DFT results

Compound  Symmetry  Method  Result
Pt4Ta3  No. 139  r²SCAN  imaginary part of the interband dielectric function at 0.5 eV 33; imaginary part of the interband dielectric function at 0.75 eV 32; imaginary part of the interband dielectric function at 1 eV 20; imaginary part of the interband dielectric function at 1.25 eV 21; imaginary part of the interband dielectric function at 1.5 eV 21; imaginary part of the interband dielectric function at 2 eV 17
InNi4Y  No. 216  r²SCAN  imaginary part of the interband dielectric function at 0.5 eV 126; imaginary part of the interband dielectric function at 0.75 eV 60; imaginary part of the interband dielectric function at 1 eV 50; imaginary part of the interband dielectric function at 1.25 eV 38; imaginary part of the interband dielectric function at 1.5 eV 29; imaginary part of the interband dielectric function at 2 eV 12
Al4Au3La2Si2  No. 65  r²SCAN  imaginary part of the interband dielectric function at 3 eV 14; imaginary part of the interband dielectric function at 5 eV 8.2
AlInAu  No. 129  r²SCAN  imaginary part of the interband dielectric function at 3 eV 18; imaginary part of the interband dielectric function at 5 eV 4.5
Ga2AuCuHf2  No. 156  r²SCAN  imaginary part of the interband dielectric function at 3 eV 14; imaginary part of the interband dielectric function at 5 eV 11
YRh2P  Cmcm  r²SCAN  imaginary part of the interband dielectric function at 3 eV 12; imaginary part of the interband dielectric function at 5 eV 7.4
Ga2Cu2ScCa  No. 164  r²SCAN  imaginary part of the interband dielectric function at 0.5 eV 24; imaginary part of the interband dielectric function at 0.75 eV 25; imaginary part of the interband dielectric function at 1 eV 12; imaginary part of the interband dielectric function at 1.25 eV 11; imaginary part of the interband dielectric function at 1.5 eV 19; imaginary part of the interband dielectric function at 2 eV 16
Rb4NaCd3F12  Im-3m  r²SCAN  imaginary part of the interband dielectric function at 0.5 eV 0.83; imaginary part of the interband dielectric function at 0.75 eV 0.23; imaginary part of the interband dielectric function at 1 eV 0.49; imaginary part of the interband dielectric function at 1.25 eV 0.96; imaginary part of the interband dielectric function at 1.5 eV 0.72; imaginary part of the interband dielectric function at 2 eV 0.79
La4MgAl2  R-3m  r²SCAN  imaginary part of the interband dielectric function at 3 eV 12; imaginary part of the interband dielectric function at 5 eV 4.2
Ti4AsPN2  No. 187  r²SCAN  imaginary part of the interband dielectric function at 3 eV 15; imaginary part of the interband dielectric function at 5 eV 8.3
InHf8  No. 139  r²SCAN  imaginary part of the interband dielectric function at 3 eV 13; imaginary part of the interband dielectric function at 5 eV 9.0
IrRhSc2  No. 123  r²SCAN  imaginary part of the interband dielectric function at 0.5 eV 97; imaginary part of the interband dielectric function at 0.75 eV 81; imaginary part of the interband dielectric function at 1 eV 47; imaginary part of the interband dielectric function at 1.25 eV 31; imaginary part of the interband dielectric function at 1.5 eV 21; imaginary part of the interband dielectric function at 2 eV 10
Zn2Pd5La5  No. 12  r²SCAN  imaginary part of the interband dielectric function at 3 eV 11; imaginary part of the interband dielectric function at 5 eV 6.3
Mn5MoV4  No. 123  r²SCAN  imaginary part of the interband dielectric function at 0.5 eV 60; imaginary part of the interband dielectric function at 0.75 eV 38; imaginary part of the interband dielectric function at 1 eV 26; imaginary part of the interband dielectric function at 1.25 eV 26; imaginary part of the interband dielectric function at 1.5 eV 22; imaginary part of the interband dielectric function at 2 eV 18
Sn2PdCa8  No. 12  r²SCAN  imaginary part of the interband dielectric function at 0.5 eV 36; imaginary part of the interband dielectric function at 0.75 eV 32; imaginary part of the interband dielectric function at 1 eV 25; imaginary part of the interband dielectric function at 1.25 eV 22; imaginary part of the interband dielectric function at 1.5 eV 14; imaginary part of the interband dielectric function at 2 eV 14
Ag3Au3Al2  P-62m  r²SCAN  imaginary part of the interband dielectric function at 3 eV 8.9; imaginary part of the interband dielectric function at 5 eV 4.0